DFT results

## Si on Hf's site near the interface of amorphous HfO2 on amorphous InGaZn4O7, 1.2 Å into the amorphous HfO2 from interface 1, at a site bonded to 5 O
TASK results
remark: one site in one model; shallow levels aren't counted; includes a wider rearrangement of the stack
stable charge state across the a-InGaZn$_{4}$O$_{7}$ band gap: 0.00 e

## cubic Y$_{2}$O$_{3}$, $\mathrm{Zr_{Y}}$-$\mathrm{Zr_{Y}}$, Y site (6 × O, 2.25–2.33 Å), q = 0
r2SCAN meta-GGA results
q$_{Bader}$(O) for one atom 1.3 Å from the defect center: -1.42 e
q$_{Bader}$(O) for one atom 2.6 Å from the defect center: -1.44 e
q$_{Bader}$(O) averaged over 2 atoms 2.8 Å from the defect center: -1.44 e
q$_{Bader}$(O) averaged over 3 atoms 2.9 Å from the defect center: -1.44 e
q$_{Bader}$(Y) for one atom 3.0 Å from the defect center: 2.20 e
q$_{Bader}$(O) for one atom 3.3 Å from the defect center: -1.45 e

## SrTiO$_{3}$–SrHfO$_{3}$ perovskite superlattice with (110) orientation, period of 1 + 3 cation planes, relaxed to zero stress
DFT-LDA results
remark: not checked against measurements
formation energy relative to 0.25 perovskite SrTiO$_{3}$ + 0.75 perovskite SrHfO$_{3}$: 56.6 meV per formula unit

## amorphous mixed oxide of indium, gallium and zinc in the atomic proportions 1:2:1, O atom (bonded to 2 Ga and 1 Zn; 3.72 Å from the defect) at an O vacancy with two H 2.2 and 4.7 Å away (charge +2; as one H on metal and a hydroxyl; the missing O was bonded to 2 In, 1 Ga and 1 Zn; the metals nearest to the vacant site are Zn at 2.0 Å, Ga at 2.1 Å, In at 2.5 Å, In at 2.9 Å and Ga at 3.2 Å)
LAK on r2SCAN geometries results
remark: such values missed their lab check; a learned potential made the glass
C_Q(¹⁷O): 5.09 MHz

## SiHCl2 adsorbed on Si-terminated tetragonal MoSi2(112) precovered with 14.5 F per nm², 1.24 nm² cell
RPBE//rev-vdW-DF2 results
remark: the same calculation in rev-vdW-DF2 missed its lab check on clean surfaces; the surface itself rearranges; the layer rearranges into a higher form than its reference, and a lower one may exist; an adsorbed state may be short-lived; the layer has a lower arrangement that the search missed; may include a further rebuilding of the surface
E$_{form}$ (ref. HCl(g), SiH$_{4}$(g), H$_{2}$(g)): -0.12 eV
change in adsorption energy relative to the clean surface (positive = weaker binding): 1.79 eV

## a-SiO$_{2}$ with 4.1 surface OH sites per nm², band of the bend of CH bonded to two C and Hf (mixed with the C-C stretch of CH bonded to two C and Hf; the 3rd highest in wavenumber of 6 such; 2 modes per cell) at the reacting site before the step O-H* + (O)2Hf(C5H5)(NMe2)* → (O)3Hf(C5H5)* + HNMe2 (earlier: HfCp(NMe2)3 binds at O-H and loses NMe2 as HNMe2, then the grafted group loses NMe2 as HNMe2 to another O-H), in-plane cell area of 1.5 nm²
r2SCAN+rVV10 results
remark: not checked against measurements; one small patch, and a learned potential made the glass
IR band intensity per simulation cell (electric field along the surface normal): 0.8 km/mol

## GaSb(110) (clean surface), etch step CH3F(g) → CH3 (on 1 Sb) + F (on 1 Ga) (CH3F breaking its C-F bond), simulation cell of 1.58 nm²
rev-vdW-DF2//r2SCAN+rVV10 results
remark: not checked against measurements
reactant adsorption energy (negative if bound): -0.31 eV
E$_{rxn}$ (product minus isolated reactants): -1.26 eV

## reaction Ni(CH3CH(CH2)NC(CH3)NCH(CH3)CH3)* → Ni* + CH3CH(CH2)NC(CH3)NCH(CH3)CH3* on Ni/Si-terminated NiSi(010) (axes b < a < c)
harmonic transition-state theory on r2SCAN+rVV10//rev-vdW-DF2 results
remark: the same calculation in rev-vdW-DF2 missed its lab check on barriers; the barrier may be too low, as DFT didn't follow the whole path
log10 k$_{f}$(200 °C) in s⁻¹: -1.6
log10 k$_{f}$(300 °C) in s⁻¹: 0.9
log10 k$_{f}$(400 °C) in s⁻¹: 2.6
log10 k$_{b}$ (s⁻¹ per site, unit coverages) at 300 °C: 1.1

## reaction Rh(cod)(Cp)* → Rh(cod)* + (Cp)* on Rh(111) precovered with 5.7 NH per nm², 1.57 nm² cell, cod: 1,5-cyclooctadiene
harmonic transition-state theory on optB88-vdW//rev-vdW-DF2 results
remark: the same calculation in rev-vdW-DF2 missed its lab check on clean surfaces' barriers; the barrier may be too high, as the path starts above the reactants' lowest state; a lower path may have been missed; may be too fast, as any rise to the separated fragments isn't counted
log10 k$_{f}$(200 °C) in s⁻¹: -11.4
log10 k$_{f}$(300 °C) in s⁻¹: -7.1
log10 k$_{f}$(400 °C) in s⁻¹: -4.1
log₁₀ of the reaction probability per gas-surface collision at 300 °C, without blocking by the layer: -14.6

## InSb (F-43m) with Sn on 6.25% of the In sites (9.0×10²⁰ cm⁻³), periodic array of neutral dopants, at the undoped r2SCAN+rVV10 lattice, no spin-orbit coupling
r2SCAN meta-GGA results
remark: the same calculation in HSE06 missed its lab check
theoretical electron-induced band gap change in the pristine host (jellium model, equal carrier density): -0.004 eV

## amorphous mixed oxide of indium, gallium and zinc in the atomic proportions 1:4:1, Zn atom (bonded to 4 O; 3.97 Å from the defect) at an O vacancy holding one H (charge +1; as H on metal; the missing O was bonded to 2 Ga and 1 Zn; nearest metals Zn at 1.6 Å, Ga at 1.7 Å, Ga at 3.1 Å, Ga at 3.1 Å and Ga at 3.3 Å)
LAK on r2SCAN geometries results
remark: such values missed their lab check; a learned potential made the glass
C_Q (e²qQ/h) of ⁶⁷Zn: 23.1 MHz

## amorphous In-Ga-Zn oxide (In:Ga:Zn = 3:2:1), O atom (bonded to 3 In; to 4 In without the defect; 2.34 Å from the defect) at an O vacancy holding one H (charge -1; as H on metal; the missing O was bonded to 2 In, 1 Ga and 1 Zn; nearest metals Zn at 1.8 Å, Ga at 2.0 Å, In at 2.2 Å, In at 2.6 Å and In at 3.3 Å)
HSE06 on r2SCAN geometries results
remark: such values missed their lab check; a learned potential made the glass; it may ionize in a larger cell; metals trap two of the electrons, and in HSE06 such forms are almost never as stable as charge +1; includes a lasting rearrangement of the glass
C_Q(¹⁷O): 5.00 MHz

## zinc-blende ZnS (F$\bar{4}$3m), point defect $\mathrm{Cu_{Zn}}$, defect charge of -1
r2SCAN meta-GGA results
remark: such values missed their lab check, which had only other elements
average change in sulfur 2p binding energy from its perfect-crystal value for 4 atoms 2.3 Å from the defect center (initial-state approximation): -0.70 eV
average change in zinc 2p binding energy from its perfect-crystal value for 11 atoms 3.8 Å from the defect center (initial-state approximation): -0.46 eV

## TiAl (P4/mmm), He bound to the Ti vacancy
r2SCAN meta-GGA results
remark: not checked against measurements; run without spin, though r2SCAN would give the crystal moments
log₁₀(N$_{vac}$/N$_{host}$) for a trapped He fraction of 0.5 at T = 100 °C: -33.6
log₁₀(N$_{vac}$/N$_{host}$) for a trapped He fraction of 0.5 at T = 400 °C: -18.7
log₁₀(N$_{vac}$/N$_{host}$) for a trapped He fraction of 0.5 at T = 800 °C: -11.8

## amorphous mixed oxide of indium, gallium and zinc in the atomic proportions 2:3:1, O atom (bonded to 1 In and 2 Ga; 2.71 Å from the defect) at interstitial H (charge -1; as a hydroxyl; nearest metals Ga at 2.3 Å, In at 2.7 Å, In at 2.8 Å, In at 3.1 Å and Ga at 3.2 Å)
r2SCAN meta-GGA results
remark: such values missed their lab check; a learned potential made the glass; it may ionize in a larger cell; metals trap two of the electrons, and in HSE06 such forms are almost never as stable as charge +1
C_Q(¹⁷O): 6.02 MHz
η (EFG): 0.34

## BN (F$\bar{4}$3m), point defect $\mathrm{Mn_{B}}$, charge +2, spin 1, about Td symmetry, nucleus: B with 4 N at 1.55 to 1.57 Å, 4.44 Å from the atom with the most spin, mean of 12 alike
HSE06 hybrid DFT results
remark: in a test radical the isotropic part was over 25% off the all-electron value
isotropic component of the boron-11 hyperfine interaction: 0.34 MHz
axial part b of the boron-11 hyperfine tensor (where A∥ = a + 2b): 0.29 MHz

## (111) surface of aluminum, initially bare, with 14.5 oxygen atoms added per square nanometer, recoil ejection of Al from the surface, single MD trajectory, 10.19 eV outward normal recoil of Al (9 Al-Al, 3 Al-O surface bonds, depth 0.72 Å below the top atom), cell area 0.83 nm², 0 K
r2SCAN molecular dynamics results
net potential-energy increase ΔE$_{p}$ after 6.4 fs: 0.70 eV
net potential-energy increase ΔE$_{p}$ after 13.06 fs: 0.76 eV
net potential-energy increase ΔE$_{p}$ after 18.69 fs: 1.18 eV
net potential-energy increase ΔE$_{p}$ after 25.83 fs: 2.91 eV
net potential-energy increase ΔE$_{p}$ after 32.57 fs: 4.05 eV
net potential-energy increase ΔE$_{p}$ after 42.06 fs: 4.15 eV

## amorphous ternary oxide containing gallium and zinc in a mole ratio of 2 to 1, Ga atom (bonded to 4 O at 1.78 to 1.90 Å) (the higher in coupling of 2 such), quenched structure 7, no defects
r2SCAN meta-GGA results
remark: such values missed their lab check; a learned potential made the glass; the sign means little, as η is near 1
C_Q(⁷¹Ga): 30.6 MHz
η (EFG): 0.90

## CH$_{2}$CH$_{2}$OH on Mo(110) at an initial Cp coverage of 2.3 nm⁻², in-plane cell area 1.75 nm²
rev-vdW-DF2 results
remark: this method missed its lab check on clean surfaces
E$_{form}$ (ref. CH$_{4}$(g), H$_{2}$O(g), H$_{2}$(g)): 1.22 eV

## 3C-SiC (F$\bar{4}$3m), $\mathrm{C_{Si}}$-$\mathrm{C_{Si}}$, 3C polytype, charge +1, Cs symmetry, local vibrational mode: the highest of 5
r2SCAN meta-GGA results
remark: may lie within the host's longitudinal optical band
vibrational frequency in the harmonic approximation: 994 cm-1

## gadolinium-doped HfO$_{2}$, monoclinic P21/c polymorph, 12.5% cation-site substitution, 3.12% of O sites vacant as compensation, in-plane lattice fixed to the polar phase's (001) plane at -2% biaxial strain, most stable orientation of this phase, one Hf$_{28}$Gd$_{4}$O$_{62}$ special quasirandom structure
HSE06 on r2SCAN+rVV10 geometries results
remark: not checked against measurements; 4f levels left out
highest occupied level relative to that of the polar Pca2_1 film, aligned at the anions: -0.10 eV
conduction band edge relative to that of the polar Pca21 film, with levels aligned at the anions: -0.18 eV

## amorphous In-Ga-Zn oxide (In:Ga:Zn = 1:1:2), O atom (bonded to 1 In, 1 Ga and 1 Zn; 3.01 Å from the defect) at interstitial H (charge -1; as H on metal; nearest metals Zn at 1.7 Å, Ga at 1.7 Å, Zn at 2.6 Å, Ga at 3.2 Å and In at 3.3 Å)
LAK on r2SCAN geometries results
remark: such values missed their lab check; a learned potential made the glass; usually not the lowest form at this charge; includes a lasting rearrangement of the glass
C_Q(¹⁷O): 4.65 MHz

## TaN (P-62m), dissolved V, rich limits set by the pure elements or spontaneous vacancies, ignoring other compounds
optB86b-vdW on r2SCAN geometries results
remark: the same calculation in r2SCAN missed its lab check; may not be converged with the cell's size; this route is in doubt
Ta-rich equilibrium activation enthalpy of diffusion via V_Ta, with its most stable site as the zero of energy: 6.71 eV
activation energy for Ta-vacancy-mediated diffusion at equilibrium under N-rich conditions, referenced to the most stable site: 4.03 eV

## β-phase Ga$_{2}$O$_{3}$ (C2/m) at a doping level of 3.2×10²¹ cm⁻³ (Mn substituting for 8.33% of the Ga atoms), ordered array of neutral impurities, 6 nearest-neighbor O, pure host's r2SCAN lattice, local symmetry C$_{s}$, spin-orbit coupling neglected
HSE06 on r2SCAN geometries results
remark: not checked against measurements
theoretical undoped host band gap: 4.151 eV

## amorphous mixed oxide of indium, gallium and zinc in the atomic proportions 2:1:2, hydroxyl's O at an O vacancy holding two H (charge +2)
r2SCAN meta-GGA results
remark: such values missed their lab check; a learned potential made the glass; some sites aren't minima in HSE06; some sites include a lasting rearrangement of the glass
mean absolute nuclear quadrupole coupling constant C_Q of oxygen-17 across 7 sites: 5.02 MHz
min abs(C_Q) of ¹⁷O over 7 sites: 3.42 MHz
largest absolute ¹⁷O quadrupole coupling constant C_Q among 7 sites: 6.44 MHz
1σ scatter of absolute ¹⁷O C_Q values over 7 sites: 1.08 MHz

## post-reaction complex of the gas-phase protolysis GaF$_{2}$I + HI → GaFI$_{2}$ + HF, spin singlet
r2SCAN-D4//ωB97X-D3(BJ) results
remark: not checked against measurements
ΔH(298 K) relative to separated reactants: -74.6 kJ/mol

## HfO2 (Pca21), Ti on Hf's site, charge -1, spin 1/2, about C1 symmetry, nucleus: Ti with 7 O at 2.03 to 2.39 Å, part of the defect and with the most spin
PBEsol on HSE06 geometries results
remark: transition-metal guests' couplings missed their lab check; the electron may be partly the host's own; the orbital term is left out, and may be large
dipolar hyperfine constant T for ⁴⁷Ti (A∥ = a$_{iso}$ + 2T): 15.7 MHz

## hydrogen-passivated silicon (110) surface outside the reaction site, reaction GeH3* → GeH* + H2(g) (elimination from an adsorbed fragment; the group's H leaves with one of its own H atoms) at two bonded surface atoms (Ge-GeH3 and Ge-H), A = 1.25 nm² per surface cell
transition-state theory on rev-vdW-DF2//r2SCAN+rVV10 results
remark: not checked against measurements; a higher saddle may lie on the way; the surface rearranged as it relaxed
lg(k/s⁻¹) at 400 °C: 2.3
lg(k/s⁻¹) at 600 °C: 4.8
lg(k/s⁻¹) at 800 °C: 6.4
lg(k/s⁻¹) at 1000 °C: 7.5

## fluorinated wurtzite ZnO(10$\bar{1}$0) slab with 11.9 F per nm² of surface, etch step *ZnF + *O + HF(g) + H2O(g) → *ZnF-F + *O-H + H2O(g), where F is shared with Zn and Zn (HF splitting its H-F bond over ZnF and O, with H2O as the proton's relay), initial Zn coordination: O at 1.88, O at 1.93, O at 1.99, F at 2.05 Å, lateral cell area 1.34 nm²
HSE06-D3(BJ)//r2SCAN+rVV10 results
remark: not checked against measurements; no saddle was found; the barrier from the intact adsorbed state is unknown; the surface is metastable, as it has a lower form
overall energy barrier (largest increase from any state to a subsequent one, including desorption): 0.92 eV

## am-In$_{2}$O$_{3}$, O atom (bonded to 4 In; 2.71 Å from the defect) at interstitial H (charge -1; as a hydroxyl; nearest metals In at 2.3 Å, In at 2.6 Å, In at 2.7 Å, In at 2.9 Å and In at 3.0 Å)
r2SCAN meta-GGA results
remark: such values missed their lab check; a learned potential made the glass; metals trap two of the electrons, and in HSE06 such forms are almost never as stable as charge +1; includes a lasting rearrangement of the glass
C_Q(¹⁷O): -2.40 MHz
η (EFG): 0.25

## W (Pm$\bar{3}$n), vacancy-assisted Ca migration, on the W sublattice, in a pair with one W vacancy
RPBE on r2SCAN geometries results
remark: the same calculation in r2SCAN missed its lab check on differences between solutes
activation energy of diffusion with equilibrium vacancies: 5.47 eV
diffusion activation energy at constant vacancy concentration: 2.00 eV

## HfZrO4 (Pc), Al on Zr's site next to Al on Zr's site, polar orthorhombic phase, Hf and Zr in alternate (001) planes, charge -1, spin 1/2, about C1 symmetry, nucleus: Hf with 7 O at 2.03 to 2.32 Å, 2.21 Å from the atom with the most spin
r2SCAN on HSE06 geometries results
remark: this charge is never the stable one
local spin population from Voronoi analysis: -0.007 electrons